{"formula": "trigonal Cu2CdSnO4 (copper cadmium tin oxide)", "sg": "P-3m1", "case": "under an applied pressure of 10 GPa", "xc": "DFT (PBEsol)", "volumetric strain [%]": -8.336}
{"formula": "CaCu2Si2", "sg": "I4/mmm", "case": "at 6 GPa", "xc": "DFT-LDA", "volumetric strain [%]": -4.801}
{"formula": "O3-NaCoO2", "sg": "R-3m", "case": "at 20 GPa", "xc": "DFT (PBE)", "volumetric strain [%]": -10.67}
{"formula": "trigonal intermetallic Au3Ag2Cu2Al2", "sg": "P3m1", "case": "under an applied pressure of 6 GPa", "xc": "DFT (PBEsol)", "volumetric strain [%]": -3.735}
{"formula": "hexagonal Hf5ZrN6 (hafnium zirconium nitride)", "sg": "P-6m2", "case": "under an applied pressure of 4 GPa", "xc": "r2SCAN meta-GGA", "volumetric strain [%]": -1.368}
{"formula": "hexagonal MnBi (manganese bismuthide)", "sg": "P63/mmc", "case": "under an applied pressure of 6 GPa", "xc": "DFT (PBEsol)", "volumetric strain [%]": -7.403}
{"formula": "tetragonal Sr2ZrRuO6 (strontium zirconium ruthenium oxide)", "sg": "P4/mmm", "case": "under an applied pressure of 8 GPa", "xc": "DFT (PBE)", "volumetric strain [%]": -4.759}
{"formula": "hexagonal VReSe4 (vanadium rhenium selenide)", "sg": "P-6m2", "case": "under an applied pressure of 6 GPa", "xc": "rev-vdW-DF2", "volumetric strain [%]": -10.09}
{"formula": "trigonal Lu2Ge2O5", "sg": "P-3m1", "case": "under an applied pressure of 4 GPa", "xc": "DFT (PBE)", "volumetric strain [%]": -9.917}
{"formula": "trigonal CdHgZn2S4 (cadmium mercury zinc sulfide)", "sg": "P3m1", "case": "under an applied pressure of 2 GPa", "xc": "DFT (PBE)", "volumetric strain [%]": -3.177}
{"formula": "defect chalcopyrite cadmium aluminum sulfide", "sg": "I-4", "case": "under an applied pressure of 2 GPa", "xc": "DFT (PBEsol)", "volumetric strain [%]": -4.383}
{"formula": "K2NiF4-type barium orthoplumbate", "case": "under an applied pressure of 20 GPa", "xc": "DFT (PBE)", "volumetric strain [%]": -14.83}
{"formula": "γ-titanium monohydride", "sg": "P42/mmc", "case": "under an applied pressure of 5 GPa", "xc": "DFT-LDA", "volumetric strain [%]": -3.257}
{"formula": "rhombohedral In2Ga2AlP5 (indium gallium aluminum phosphide)", "sg": "R3m", "case": "under an applied pressure of 1 GPa", "xc": "DFT (PBE)", "volumetric strain [%]": -1.397}
{"formula": "hexagonal MnTe (manganese monotelluride)", "sg": "P63/mmc", "case": "under an applied pressure of 1 GPa", "xc": "DFT (PBEsol)", "volumetric strain [%]": -2.454}
{"formula": "rhombohedral PbMgS2 (lead magnesium sulfide)", "sg": "R3m", "case": "under an applied pressure of 2 GPa", "xc": "DFT-LDA", "volumetric strain [%]": -4.122}